Computed values

compound & symmetry & system & functional & distance from the Cd atom to its nearest neighbour, N (charge 0) [Å] & displacement of the Cd atom from the lattice site (charge 0) [Å] \\
\hline
ordered Sc₀.₁₂₅Al₀.₈₇₅N & Cm & Cd_Sc center, chemically ordered alloy & r²SCAN & 2.12 & 0.11 \\